GeBr3Cl (space group P63mc)
functional: rev-vdW-DF2
ΔE_f: -0.67 eV per atom

LuRbF4 (space group Cmcm, No. 63)
functional: r2SCAN meta-GGA
high-frequency dielectric constant: 1.97
frequency of the softest optical mode at the Brillouin-zone center: 25 cm^-1
highest zone-centre phonon wavenumber with the longitudinal-optical (LO) correction: 544 cm^-1